Calculated properties

1. FeSi2 in P4/mmm, (110) surface, 5.7 Å film: r2SCAN surface energy γ 2.02 J/m^2
2. Sc3SiTe2 in C2/m, (010) surface, 6.0 Å film: SG4 (remark: doubtful: it includes the strain energy of another functional's geometry) surface energy γ 1.51 J/m^2
3. TaNbWMo in P4mm, (110) surface, 4.5 Å film: HSE06 (remark: doubtful: it includes the strain energy of another functional's geometry) surface energy γ 3.09 J/m^2
4. IrTi2Ge2(100) surface in C2/m, no. 12, film thickness 8.7 Å: r²SCAN+SOC (remark: doubtful: it includes the strain energy of another functional's geometry) surface energy γ 1.78 J/m^2
5. ordered Sr2.5Ca0.5Zn2(110) surface in P4/mmm, no. 123, film thickness 10.9 Å: MS-PBEl (remark: doubtful: it includes the strain energy of another functional's geometry) surface energy γ 0.50 J/m^2
6. AuPd2Ca3(110) surface in P4/mmm, no. 123, film thickness 7.4 Å: PET-MAD-S 1.6 (machine-learned potential) surface energy γ 0.80 J/m^2
7. rutile magnesium difluoride(001) surface in P42/mnm, no. 136, film thickness 13.8 Å: HSE06 surface energy γ 1.01 J/m^2
8. Al2Cu2Co(110) surface in I4mm, no. 107, film thickness 4.2 Å: HSE06 (remark: doubtful: it includes the strain energy of another functional's geometry) surface energy γ 1.05 J/m^2
9. PdSc3Ge3(001) surface in C2/m, no. 12, film thickness 12.3 Å: HSE06 (remark: doubtful: it includes the strain energy of another functional's geometry) surface energy γ 1.37 J/m^2
10. L12 Pt3V(311) surface, film thickness 7.0 Å: r2SCAN (remark: doubtful) surface energy γ 2.26 J/m^2
11. Ti3Sb in Pm-3m, (311) surface, 12.4 Å film: r2SCAN (remark: doubtful: it includes the strain energy of another functional's geometry) surface energy γ 1.68 J/m^2
12. Sr4Mg3Zn2 in C2/m, (110) surface, 4.3 Å film: r²SCAN+rVV10 surface energy γ 0.68 J/m^2
13. Sr2SbBr(11-20) surface in R-3m, no. 166, film thickness 11.9 Å: HSE06 surface energy γ 0.56 J/m^2
14. WTi(110) surface in Cmme, no. 67, film thickness 6.4 Å: BEEF-vdW (remark: doubtful: it includes the strain energy of another functional's geometry) surface energy γ 2.84 J/m^2
15. LiSnAs in R-3m, (10-11) surface, 10.8 Å film: HSE06 (remark: doubtful: it includes the strain energy of another functional's geometry) surface energy γ 0.30 J/m^2
16. W2Ta5(0001) surface in R-3m, no. 166, film thickness 19.5 Å: BEEF-vdW (remark: doubtful: it includes the strain energy of another functional's geometry) surface energy γ 3.33 J/m^2
17. Cu3Pt3Ti2(10-10) surface in R32, no. 155, film thickness 10.1 Å: PBEsol surface energy γ 2.14 J/m^2
18. AlNi2Mg(110) surface in Fm-3m, no. 225, film thickness 8.3 Å: HISS (remark: doubtful: it includes the strain energy of another functional's geometry) surface energy γ 1.47 J/m^2
19. Ni2PdPt2Fe2(001) surface in C2/m, no. 12, film thickness 11.7 Å: MACE-MPA-0 (machine-learned potential) surface energy γ 2.11 J/m^2
20. NbNi3 in P63/mmc, (0001) surface, 8.5 Å film: PET-OMat-S (machine-learned potential) surface energy γ 2.03 J/m^2
21. CrTaB4(11-20) surface in P6/mmm, no. 191, film thickness 4.6 Å: SevenNet-0 (machine-learned potential) surface energy γ 2.06 J/m^2
22. Co2NiGa3 in P-3m1, (10-10) surface, 7.0 Å film: SevenNet-0 (machine-learned potential) surface energy γ 1.40 J/m^2
23. Zn2Au2Mg3(110) surface in Cmmm, no. 65, film thickness 11.9 Å: r2SCAN surface energy γ 1.10 J/m^2
24. CoCrP(010) surface in Pnma, no. 62, film thickness 3.5 Å: r2SCAN (remark: doubtful: it includes the strain energy of another functional's geometry) surface energy γ 2.26 J/m^2
25. Ir4Rh in R-3m, (10-11) surface, 4.7 Å film: HSE06 (remark: doubtful: it includes the strain energy of another functional's geometry) surface energy γ 3.09 J/m^2
26. NiPtCo4(11-20) surface in P6/mmm, no. 191, film thickness 4.0 Å: HSE06 (remark: doubtful: it includes the strain energy of another functional's geometry) surface energy γ 1.67 J/m^2
27. Ti2CoNi2Si4 in P3m1, (11-20) surface, 7.7 Å film: r²SCAN+rVV10 surface energy γ 2.39 J/m^2
28. Mo2W2Ta(10-11) surface in R-3m, no. 166, film thickness 11.2 Å: PET-OMat-S (machine-learned potential) surface energy γ 3.45 J/m^2
29. Cs2PoI6 in Fm-3m, (111) surface, 20.3 Å film: r²SCAN+rVV10 surface energy γ 0.14 J/m^2
30. Ti3Ta2C4 in C2/m, (001) surface, 13.0 Å film: vdW-DF-C09 (remark: doubtful: it includes the strain energy of another functional's geometry) surface energy γ 3.15 J/m^2
31. AlRu4Ti3(100) surface in I4/mmm, no. 139, film thickness 10.7 Å: HSE06 (remark: doubtful: it includes the strain energy of another functional's geometry) surface energy γ 2.91 J/m^2
32. Sc6As5Se(010) surface in C2/m, no. 12, film thickness 17.2 Å: HSE06 (remark: doubtful: it includes the strain energy of another functional's geometry) surface energy γ 1.57 J/m^2